[r2SCAN] (114) ZrAl3-type MnPd₃ surface: work function Φ = 4.76 eV